AuZr₈ (space group I4/mmm, tetragonal), (001)-oriented surface, film thickness 6.3 Å by r²SCAN => avg. NN distance rNN 2.997 angstrom, height difference between the highest and lowest nuclei in the film 4.281 angstrom, shortest interatomic distance 2.943 angstrom
Ti₂MgC (space group P6₃/mmc, hexagonal), (11-20)-oriented surface, film thickness 7.7 Å by r²SCAN => avg. NN distance rNN 2.284 angstrom, height difference between the highest and lowest nuclei in the film 6.081 angstrom, shortest interatomic distance 1.970 angstrom